The reaction Ru(dmbd)(CO)3 → Ru(dmbd)(CO)2* + CO (Ru(dmbd)(CO)3 = tricarbonyl(2,3-dimethylbutadiene)ruthenium) at a full inhibitor layer of acetylacetone (enol) (bound by Hacac + NH2* → C5H7O2* + NH3; 3.4 per nm²) on amorphous Si3N4 with 4.3 NH2 and 4.3 NH per nm² (1.16 nm² cell) was studied in rev-vdW-DF2//r2SCAN+rVV10 (remark: not checked against measurements; a structure isn't fully relaxed; from a constrained structure, not a true saddle; its edge-sharing tetrahedra may be unusually reactive; one patch of a glass that a learned potential made; the slab has a lower form), where its TS energy relative to separated reactants equals 7.27 eV, its barrier height measured from the adsorbed state equals 7.80 eV and its ΔE_TS = E_TS(with inhibitor) − E_TS(without inhibitor), best site on each surface equals 6.23 eV.
Within r2SCAN + Landauer transport, interstitial N impurity at the asymmetric Σ75 grain boundary (3 -4 0)/(2 -11 10) of bcc Mo, misorientation angle 52.2° (147 sites prescreened with a machine-learned potential, this one at rank 76 from the most stable, 0.67 solute atoms per square nanometre) (remark: this method missed its lab check on pure metals' clean boundaries) is found to have an increase in resistance-area product over the clean boundary of 0.019 fΩ m², an area-specific resistance of 0.963 fΩ m², an average probability that an electron coming from the (3 -4 0) grain is reflected of 53.5 %, an average probability that an electron coming from the (2 -11 10) grain is reflected of 52.8 % and a Landauer–Büttiker conductance per unit area of 0.5517 ×10¹⁵ S/m².
Cu_Hf in HfZrO4 in Pc, No. 7 (polar orthorhombic phase, Hf and Zr in alternate (001) planes, charge +1, spin 2, about C1 symmetry, nucleus: O with 1 Cu at 1.94 Å and 2 Zr at 2.04 to 2.16 Å, 1.94 Å from the atom with the most spin) was studied in HSE06 hybrid DFT (remark: this charge is never the stable one; a lower, rearranged state exists), where its smallest-magnitude principal value of the ¹⁷O hyperfine tensor equals -3.79 MHz, its ¹⁷O principal hyperfine coupling constant (middle by magnitude) equals -4.33 MHz, its principal component of A(¹⁷O) with the largest absolute value equals -35.9 MHz and its A_iso^core(¹⁷O) equals 9.02 MHz.
Within r2SCAN on r2SCAN+rVV10 geometries, an O atom (bonded to O, and to O of the surface) of intact adsorbed O3 on amorphous InGaZnO4 with 6.9 OH groups/nm² (0.86 nm⁻² coverage) (remark: one small patch, and a learned potential made the glass; the surface is metastable, as it has a lower form; a bond of the surface opens; less sure, as electrons probably drifted into a level that the hole pulls down) is found to have a Bader atomic charge q(O) in the core-hole final state, hole charge counted of 0.01 e and an adsorbate's uptake of Bader electrons in response to core ionisation (overstates the charge transfer) of 0.58.
Within r2SCAN+rVV10, α-cristobalite SiO2(101) (4.9 single silanols per nm²) with adsorbed CF3I (adsorbed without dissociation, 0.61/nm²) is found to have a d_min(I_ads···H_surf), nonbonded of 3.00 angstrom, a largest Δd(I-C) on adsorption of 0.009 angstrom and a largest Δd(C-F) on adsorption of -0.001 angstrom.
LaIr2B2C in I4/mmm (r2SCAN structure) was studied in HSE06 + Boltzmann transport with a constant mean free path (remark: the same calculation in r2SCAN missed its lab check), where its ordinary Hall coefficient R_0 at 295 K in a weak field parallel to a (negative for electron-like carriers) equals 3.61 ×10⁻¹⁰ m³/C, its ordinary weak-field Hall coefficient at 295 K with the field along the c axis (negative for electron-like carriers) equals 2.52 ×10⁻¹⁰ m³/C and its directionally averaged low-field Hall coefficient R_0 at T = 295 K equals 3.24 ×10⁻¹⁰ m³/C.
Within scalar-relativistic LDA, the In + Hf system (two neutral atoms in free space) (energies in the center-of-mass system, collision at zero impact parameter, lowest state found) (remark: not checked against measurements) is found to have an apsis of the collision at 300 eV of 0.968 angstrom, an apsis of the collision at 1000 eV of 0.730 angstrom and an apsis of the collision at 3000 eV of 0.537 angstrom.
BaPd2Sb2 in P4/nmm (r2SCAN structure) was studied in LAK, where its v_F (Fermi-surface average) equals 5.91 ×10⁵ m/s.
Fe_Sn in rutile SnO2 (charge -1, spin 5/2, about D2h symmetry, nucleus: Sn with 6 O at 2.06 to 2.07 Å, 5.86 Å from the atom with the most spin, mean of 4 alike) was studied in DD-PBE0 on HSE06 geometries, where its Voronoi spin population of the atom equals 0.000 electrons.
K single atom + V_S(top) in free-standing GaS monolayer was studied in HSE06+rVV10 on r2SCAN+rVV10 geometries (remark: the same calculation in r2SCAN+rVV10 missed its lab check), where its E_sheet + E_free atom − E_sheet+atom at the most stable site equals 2.22 eV and its energy at the global minimum site vs. adatom on the pristine sheet equals -1.00 eV.
An O atom (of a hydroxyl; neighbours Zn at 2.00 Å (which has 5 O), In at 2.18 Å (6 O), In at 2.25 Å (6 O); H at 1.007 Å; 1.01 Å from the defect) at interstitial H (charge +1; as a hydroxyl; nearest metals Ga at 2.4 Å, In at 2.5 Å, Zn at 2.6 Å, In at 2.6 Å and Zn at 3.0 Å) in amorphous multicomponent oxide with In, Ga and Zn cations in a mole ratio of 2:1:1 was studied in r2SCAN ΔSCF (remark: a learned potential made the glass; without the cell's charged background, about 0.2 eV higher per unit of positive charge), where its E_B(O 1s) − ⟨E_B(O 1s, defect-free film)⟩ equals 1.41 eV.
Within r2SCAN meta-GGA, N-doped amorphous In-Zn-O (one N_O, In:Zn = 1:5) (charge -1, as a nitride ion, with N bonded to Zn at 1.90 Å, Zn at 1.90 Å, Zn at 1.91 Å, Zn at 1.93 Å) (remark: a learned potential made the glass) is found to have a highest local vibrational mode frequency of the defect (harmonic, frozen host) of 617 cm-1 and a q_Bader of that N of -1.49 e.